First-principles data

crystal; symmetry; case; theory; remark; result; observed
Sr4NaB3N6; Im-3m, #229; -; PET-OMat-S (machine-learned potential); -; "mean κ_lat (T = 300 K) 3.031 W m-1 K-1; directionally averaged lattice thermal conductivity at 300 K without isotope scattering 3.037 W m-1 K-1"; -
ordered Sc0.5Al0.5N; P3m1, #156; -; PET-OMAD-S (machine-learned potential); -; "mean κ_lat (T = 300 K) 62.37 W m-1 K-1; in-plane (⊥ c) lattice thermal conductivity at 300 K 72.89 W m-1 K-1; κL,c(300 K) 41.33 W m-1 K-1; directionally averaged lattice thermal conductivity at 300 K without isotope scattering 62.40 W m-1 K-1"; -
Mg3CdTe4; P-43m; -; PET-MAD-S 1.6 (machine-learned potential); -; "mean κ_lat (T = 300 K) 7.283 W m-1 K-1; directionally averaged lattice thermal conductivity at 300 K without isotope scattering 7.496 W m-1 K-1"; -
ordered Mg0.75Zn0.25O; R-3m, #166; +0.8% strain applied along the [1-100] axis; r2SCAN meta-GGA; -; "mean κ_lat (T = 300 K) 12.32 W m-1 K-1; in-plane (⊥ c) lattice thermal conductivity at 300 K 15.24 W m-1 K-1; κL,c(300 K) 6.468 W m-1 K-1; directionally averaged lattice thermal conductivity at 300 K without isotope scattering 12.88 W m-1 K-1"; -
AlIn2N3; P3m1, #156; pressurized to 5 GPa; PET-OMAD-S (machine-learned potential); -; "mean κ_lat (T = 300 K) 56.52 W m-1 K-1; in-plane (⊥ c) lattice thermal conductivity at 300 K 63.83 W m-1 K-1; κL,c(300 K) 41.91 W m-1 K-1; directionally averaged lattice thermal conductivity at 300 K without isotope scattering 56.88 W m-1 K-1"; -
GaSc3LuN5; R3m, #160; -; GGA-PBEsol; doubtful; "mean κ_lat (T = 300 K) 6.997 W m-1 K-1; in-plane (⊥ c) lattice thermal conductivity at 300 K 8.498 W m-1 K-1; κL,c(300 K) 3.996 W m-1 K-1; directionally averaged lattice thermal conductivity at 300 K without isotope scattering 7.017 W m-1 K-1"; -
cubic ZnS; -; -; GGA-PBEsol; doubtful: two programs disagree under PBEsol; "mean κ_lat (T = 300 K) 40.93 W m-1 K-1; directionally averaged lattice thermal conductivity at 300 K without isotope scattering 47.85 W m-1 K-1"; thermal conductivity = 26.4 W/(m K) (zincblende, 273 K, natural mineral)
TiGeO4; Cmmm, #65; pressurized to 5 GPa; r2SCAN meta-GGA; doubtful: two programs disagree under PBEsol; "mean κ_lat (T = 300 K) 27.80 W m-1 K-1; directionally averaged lattice thermal conductivity at 300 K without isotope scattering 28.44 W m-1 K-1"; -
GeSi7; Pmm2; -; PET-OMAD-S (machine-learned potential); -; "mean κ_lat (T = 300 K) 44.96 W m-1 K-1; directionally averaged lattice thermal conductivity at 300 K without isotope scattering 48.49 W m-1 K-1"; -
beta-Ga2O3; C2/m; +1% uniaxial strain along [010]; PET-MAD-S 1.6 (machine-learned potential); -; "mean κ_lat (T = 300 K) 15.77 W m-1 K-1; directionally averaged lattice thermal conductivity at 300 K without isotope scattering 15.91 W m-1 K-1"; unstrained Ga2O3 (β, C2/m): thermal conductivity = 0.2 W/(cm K)
LiNbO2; R3m; -; r2SCAN meta-GGA; -; "mean κ_lat (T = 300 K) 22.34 W m-1 K-1; in-plane (⊥ c) lattice thermal conductivity at 300 K 30.00 W m-1 K-1; κL,c(300 K) 7.042 W m-1 K-1; directionally averaged lattice thermal conductivity at 300 K without isotope scattering 22.61 W m-1 K-1"; -
calcite (CaCO3); -; -; GGA-PBEsol; -; "mean κ_lat (T = 300 K) 2.932 W m-1 K-1; in-plane (⊥ c) lattice thermal conductivity at 300 K 2.936 W m-1 K-1; κL,c(300 K) 2.924 W m-1 K-1; directionally averaged lattice thermal conductivity at 300 K without isotope scattering 2.940 W m-1 K-1"; thermal conductivity = 3.6 W/(m K) (calcite, average value), thermal conductivity = 4.6 W/(m K) (calcite, single crystal, in the basal plane, 273 K), thermal conductivity = 5.52 W/(m K) (along c, 273 K)
ordered K0.5Na1.5Se; P-4m2, #115; -; r2SCAN meta-GGA; -; "mean κ_lat (T = 300 K) 1.016 W m-1 K-1; in-plane (⊥ c) lattice thermal conductivity at 300 K 1.112 W m-1 K-1; κL,c(300 K) 0.825 W m-1 K-1; directionally averaged lattice thermal conductivity at 300 K without isotope scattering 1.019 W m-1 K-1"; -
Zn2Sr2Sb2O; P63/mmc, #194; -; GGA-PBEsol; doubtful; "mean κ_lat (T = 300 K) 3.453 W m-1 K-1; in-plane (⊥ c) lattice thermal conductivity at 300 K 3.734 W m-1 K-1; κL,c(300 K) 2.890 W m-1 K-1; directionally averaged lattice thermal conductivity at 300 K without isotope scattering 3.481 W m-1 K-1"; -
CuLuSSe; P3m1, #156; -; PET-OMat-S+D3(BJ) (machine-learned potential); -; "mean κ_lat (T = 300 K) 4.851 W m-1 K-1; in-plane (⊥ c) lattice thermal conductivity at 300 K 5.454 W m-1 K-1; κL,c(300 K) 3.645 W m-1 K-1; directionally averaged lattice thermal conductivity at 300 K without isotope scattering 4.880 W m-1 K-1"; -
ordered Na2Se0.5S0.5; P4/mmm, #123; -; PET-OMat-S (machine-learned potential); -; "mean κ_lat (T = 300 K) 2.869 W m-1 K-1; in-plane (⊥ c) lattice thermal conductivity at 300 K 3.023 W m-1 K-1; κL,c(300 K) 2.561 W m-1 K-1; directionally averaged lattice thermal conductivity at 300 K without isotope scattering 2.887 W m-1 K-1"; -